Calculated properties

According to rev-vdW-DF2, O absorbed interstitially just under the Sc-terminated ScSi(010) surface (c < a < b setting, O coverage 1.7 nm⁻², lowest-energy site at depth 2.15–4.3 Å) (remark: run without spin, though it may be magnetic) has a maximum host-atom displacement Δr_max of 0.22 Å and a strain energy in the host matrix of 0.53 eV.

At the rev-vdW-DF2 level, H/Ru(10-15) (stepped surface) (H coverage 9.9 atoms/nm² (10 per cell), most weakly bound adatom at its most stable site, the rest staying adsorbed) shows a maximum host-atom displacement induced by all H atoms in the cell of 0.08 Å and a substrate distortion energy E_dist per cell from all hydrogen atoms combined of 0.19 eV.